Calculated properties

| compound | space group | case | theory | remark | result | measured |
|---|---|---|---|---|---|---|
| AgAu2Sb2 (silver gold antimonide) | I4/mmm | - | GGA-PBEsol | - | density of states within about 0.2 eV of the Fermi level 0.478 states/eV per atom | - |
| SnSiO4 | P6_3 | -1% biaxial strain parallel to (0001) | GGA-PBE | - | volume 19 Å³/atom | - |
| Zr3Nb3C4 (zirconium niobium carbide) | P3m1 | under 5 GPa pressure | GGA-PBEsol | - | volume 14 Å³/atom | - |
| NbCrCN | P3m1 | - | MACE-MPA-0 (machine-learned potential) | - | volume 10 Å³/atom | - |
| In4Se3S | - | freestanding sheet, biaxial strain ε∥ = +1% | GGA-PBE | - | mean distance to the nearest neighbour 2.644 Å; height between the outermost atoms 5.384 Å; shortest distance from Se to its first shell of neighbours 2.681 Å; longest distance from Se to its first shell of neighbours 2.698 Å | - |
| K2Ta4Cr2O13 (potassium tantalum chromium oxide) | C2/m | - | r²SCAN | - | largest spin moment on one atom 3.700 μB | - |
| TiMoTe4 | C2/m | - | rev-vdW-DF2 | - | volume 26 Å³/atom | - |
| zinc-blende CdSe | F-43m | on the lattice of HgSe | r²SCAN | - | calculated band gap 1.0 eV | unstrained CdSe (sphalerite, F-43m): band gap 1.7 eV (300 K, direct) |
| HfZrS2Se2 | P3m1 | +2.4% biaxial strain parallel to (0001) | PBE+D3(BJ) | - | strain normal to the (0001) plane -1.027 % | - |
| Co3Cu4Pt intermetallic | P3m1 | +1.6% biaxial strain parallel to (0001) | GGA-PBEsol | - | volume 12 Å³/atom | - |
| TaFe3 intermetallic | Fm-3m | - | WC | - | elastic Debye temperature 393.7 K | - |
| h-ScN | P6_3/mmc | - | r²SCAN | - | calculated band gap 0.8 eV | ScN (Fm-3m): band gap 0.9 eV |
| Bi4Te2Se | R-3m | - | PBE+D3(BJ) | - | lattice constant a 4.387 Å; lattice constant c 40.89 Å; density 8.554 g/cm³; mean distance to the nearest neighbour 3.067 Å; shortest distance from Bi to its first shell of neighbours 3.047 Å; longest distance from Bi to its first shell of neighbours 3.090 Å | - |
| Ga2B3N3P2 | Cm | at 5 GPa | GGA-PBEsol | - | mean electron mass 0.40 m_e | - |
| MoAu7 intermetallic | Fm-3m | - | PET-OMat-S (machine-learned potential) | without LO-TO splitting | top optical phonon 154 cm-1 | - |
| SnWO5 (tin tungsten oxide) | I4mm | - | GGA-PBEsol | - | lattice constant a 5.285 Å; lattice constant c 9.286 Å; density 4.898 g/cm³; mean distance to the nearest neighbour 1.853 Å; shortest distance from Sn to its first shell of neighbours 1.979 Å; longest distance from Sn to its first shell of neighbours 2.003 Å | - |